[r2SCAN+rVV10] sodium yttrium bromide (Na₃YBr₆) [P2₁/c]: shear modulus = 10 GPa, Young's modulus = 26 GPa
[PBEsol] LaNiCd [Cmcm]: net magnetic moment = 0.00 μB/atom
[r2SCAN] Y10NiAl3 [P63/mmc]: volume = 27.5 Å³/atom
[HSE06] SrV2O6 [Pbcn]: theoretical least direct gap = 3.62 eV, density = 4.26 g/cm³, energy above competing phases = 56 meV/atom
[r2SCAN+rVV10] lead sesquioxide (Pb₂O₃) [P2₁/c]: shear modulus = 39 GPa, Young's modulus = 101 GPa
[r2SCAN] CoZnGa [P4/nmm]: shear modulus = 48 GPa, Young's modulus = 130 GPa
[G₀W₀@r2SCAN, before the exciton] MgAl10O16 [R3m]: theoretical band gap by G0W0, before the exciton = 8.17 eV
[r2SCAN+rVV10] NiAs-type barium oxide: volume = 20.2 Å³/atom
[r2SCAN] UCu2As2 [P-3m1]: volume = 18.8 Å³/atom
[G₀W₀@HSE06] MnBO₃ [C2/c]: least direct gap within one spin by G0W0 from HSE06 = 3.00 eV, splitting of the conduction edge between the spins by G0W0 from HSE06 = 1.93 eV, band gap by G0W0 from HSE06 = 2.87 eV, splitting of the valence edge between the spins by G0W0 from HSE06 = 1.46 eV
[r2SCAN+rVV10] lithium calcium silicate (Li₂CaSiO₄) [I4̄2m]: density = 3.00 g/cm³, energy above competing phases = -26 meV/atom, cohesive energy = 5.66 eV/atom
[r2SCAN] Ti₃CuO [Cmcm], (130) surface: work function = 3.83 eV
[r2SCAN+U] BaMnF4 [Cmc21]: density = 4.66 g/cm³, energy above competing phases = -5 meV/atom; vs expt.: density 4.634 g/cm³ (X-ray density)
[r2SCAN] wurtsalt ZnZrN₂: volume = 12.3 Å³/atom
[r2SCAN] chalcopyrite ZnGeP2 [I-42d]: formation energy = -0.29 eV/atom; vs expt.: formation enthalpy -96.7 kJ/mol
[r2SCAN] Sc₄P₃Te [P6₃/mmc]: density = 4.10 g/cm³, energy above competing phases = 1 meV/atom, cohesive energy = 5.23 eV/atom, states at Fermi level = 0.20 per eV per atom
[HSE06] Pb₃In₄O₁₂ [P1̄]: theoretical band gap = 1.34 eV
[r2SCAN] Ni₂Pd₃ [C2/c]: density = 10.78 g/cm³, energy above competing phases = 47 meV/atom, cohesive energy = 4.29 eV/atom, states at Fermi level = 0.87 per eV per atom
[AFQMC on cohesion (with the RPA's size correction)] BaSrAuN [Cmcm]: cohesive energy by AFQMC = 3.637 eV per atom, share of the cohesive energy that comes from correlation = 59 %
[r2SCAN+rVV10] BiInTe₂ [R3̄m], (101̄4) surface: work function = 4.04 eV
[HSE06] Ag₂BeGeSe₄ [I4̄]: theoretical band gap = 1.69 eV
[r2SCAN] U₃Co₂Ge₇ [Cmmm]: formation energy = -0.40 eV/atom
[HSE06] Ag2GeTeS2 [Cmc21]: theoretical band gap = 1.39 eV
[r2SCAN] Tl₂Sr₂O₅ [Cmc2₁]: net magnetic moment = 0.00 μB/atom